formula  functional  remark  enthalpy of reaction at 298 K [eV]
reaction MoH2(EtCp)2(g) + 7 N2H4(g) → Mo(s) + 14 HCN(g) + 17 H2(g)  ωB97M(2) with measured sublimation enthalpies  the same calculation in ωB97M-V missed its lab check  11.53